First-principles data

- amorphous InGaZnO4 (cooled at 3 K/ps), 16 O atoms (those within 4 Å of the defect) at an O vacancy holding one H (charge -1; as H on metal; the missing O was bonded to 2 Ga and 1 Zn; nearest metals Zn at 1.4 Å, Ga at 1.4 Å, Ga at 2.0 Å, Zn at 3.4 Å and Zn at 3.7 Å): r²SCAN (remark: not checked against measurements; a learned potential made the glass; it may ionize in a larger cell; metals trap two of the electrons, and in HSE06 such forms are almost never as stable as charge +1; without the cell's charged background, about 0.2 eV higher per unit of positive charge) mean initial-state O 1s binding-energy shift (relative to the same atoms without the defect) -0.11 eV
- hydrogen-free silicon oxycarbide glass with 9 atomic percent carbon (simulated as Si42C10O64), reaction Si-C + HF → Si-F + H-C of one molecule with one Si-C bond, at one 1.97 Å bond picked for a low transition state, with the attacked Si bonded to 2 O and 2 C, and the leaving C to 4 Si at angles of 84°, 104° and 129° to the bond, with the molecule beside it, before it reacts: r2SCAN+rVV10 (remark: the glass is a bond-switching model) distance from the attacked Si to the leaving C 1.97 Å, distance from the attacked Si to the molecule's F 2.86 Å, distance from the molecule's F to the transferred H 0.95 Å, distance from the leaving C to the transferred H 3.55 Å
- dissociative electron capture by gaseous RuOF to give RuF + O⁻: PBE0-D3(BJ)//ωB97X-D3(BJ) (remark: not checked against measurements; a ground state's spin is unsure) thermochemical threshold energy at 0 K 3.52 eV
- gas-phase reaction SiMe3(nBu) → SiMe3 + nBu: a collision-limit estimate on ωB97M(2)//PBE0-D3(BJ) (remark: not checked against measurements) log10 of an upper bound on the high-pressure rate constant in s⁻¹ (200 °C) -21.7, log10 of an upper bound on the high-pressure rate constant in s⁻¹ (300 °C) -14.3, log10 of an upper bound on the high-pressure rate constant in s⁻¹ (400 °C) -9.2
- gaseous PhSH, name: benzenethiol: B2GP-PLYP-D3(BJ)//ωB97X-D3(BJ) vertical ionization energy 8.32 eV, adiabatic ionization energy 8.22 eV
- bare W(110) surface, Ru atom (bonded to 4 O) of intact adsorbed RuO4, adsorption density 0.88 nm⁻²: PBEsol ΔSCF on r2SCAN+rVV10 geometries (remark: not checked against measurements; partly dissociated, with a bond stretched by over 18%; at best metastable, as a reacted form is lower; less sure for a transition metal in a compound) core-level Ru 3d5/2 binding-energy shift (relative to Ru bonded to 4 O in gaseous RuO4, after adding the adsorbate-free surface's work function) -9.27 eV
- alpha-quartz SiO2 [P3221], As on O's site, net spin 1 μB at charge +2 and 0 μB at charge +1, in a metastable form at charge +1: HSE06 (remark: it has rearranged away from the named sites; a lower state was found; such energies were too low in their lab check) vertical emission energy if radiative (electron capture at charge +2) 3.56 eV, vertical photoionization energy (electron release from charge +1) 5.56 eV, vertical emission energy if radiative (hole capture at charge +1) 2.26 eV, vertical photoionization energy (hole release from charge +2) 4.26 eV
- the reaction OSiO* → SiO* + O* on Al/Ni-terminated NiAl(110): rev-vdW-DF2 Si-O distance in the transition state (breaking bond) 2.38 Å, magnitude of the transition state's imaginary frequency (rigid slab) 78 cm-1, net Bader charge on the adsorbate in the transition state -1.89 e, zero-point correction to the forward barrier -0.05 eV
- solid Os(tfac)2(CO)2, molecular crystal, space group P-1, 2 formula units per primitive cell, hypothetical packing copied from the Ru analogue, an ordered model of a disordered crystal: PBE0-D4//rev-vdW-DF2 (remark: the same calculation in rev-vdW-DF2 missed its lab check on differences between like compounds) static sublimation energy (no vibrations) 99.5 kJ/mol, sublimation enthalpy at 298 K (estimated as the static energy minus 2RT) 94.5 kJ/mol, D4 dispersion part of the static sublimation energy 106.8 kJ/mol
- the gas-phase dissociative electron attachment e⁻ + triaz → (CH3)2CHNNNC(CH3)2⁻ + H, parent molecule: the neutral radical of the 1,3-diisopropyltriazenido ligand: r2SCAN-D4//ωB97X-D3(BJ) (remark: not checked against measurements) thermochemical threshold energy at 0 K 1.39 eV
- monoclinic HfO2 [P2_1/c, #14], Sn_Hf–Sn_Hf, charge 0, atom: Sn with 7 O at 2.04 to 2.41 Å, part of the defect: PBEsol ΔSCF on r2SCAN geometries (remark: such values missed their lab check, which had only other elements) core-level Sn 3d binding-energy shift (relative to Sn on Hf's site at charge 0) -0.06 eV
- formation of SiF(OH)3 and Sn(OH)4 from HF and Sn(OH)3(OSi(OH)3) in an aqueous medium, 1 M in pure H2O, no dissociation, no explicit solvent waters: DLPNO-CCSD(T)/CBS//B3LYP-D4 plus ωB97M-V/SMD solvation (remark: checked against only a few measurements; the continuum hydrates HF too weakly) Gibbs energy of reaction at 25 °C -40.5 kJ/mol
- the gas-phase reaction Ga(NEt2) → GaH + EtN=CHMe: CCSD(T)//PBE0-D3(BJ) (remark: not checked against measurements) reaction enthalpy at 298 K 156.6 kJ/mol
- N on O's site in amorphous In-Ga-Zn oxide (In:Ga:Zn = 5:1:3), at an O site originally bonded to Ga at 1.92 Å, Zn at 2.14 Å, In at 2.26 Å, In at 2.28 Å: DD-PBE0 (remark: a learned potential made the glass; not checked against measurements, and a related check on crystals missed; one site in one model) reaction energy of filling the O vacancy (negative if favourable) (from ½N2, charge 0 when empty and -1 when filled, Fermi level at the conduction band minimum) -0.87 eV, reaction energy of filling the O vacancy (negative if favourable) (from ½N2, charge +2 when empty and -1 when filled, Fermi level at the conduction band minimum) -0.96 eV
- In-doped wurtzite AlN with In on 16.7% of cation sites, filling adjacent (0001) planes one after another, Al40In8N48 supercell, zero stress: LDA longitudinal sound speed along c at open circuit 9.55 km/s
- HBr adsorption on OH- and H-covered Ge(100)-2×1, one OH and one H per dimer, all OH on the same side of the row, coverage 0.78 × 10¹⁴ cm⁻², molecular state: ωB97M-V//r2SCAN+rVV10 (remark: not checked against measurements; at best metastable, as a reacted form is lower in r2SCAN+rVV10) adsorption energy (negative if bound) -0.32 eV